Simulation summary

* Al3 As1 P2 (P3m1, No. 156): LDA C13 45.49 GPa, C33 163.8 GPa, C44 39.86 GPa, polycrystalline Poisson's ratio ν (Hill average) 0.274, Vickers hardness H$_V$ from an empirical formula 6.838 GPa, isotropic aggregate V$_P$ 7.079 km s⁻¹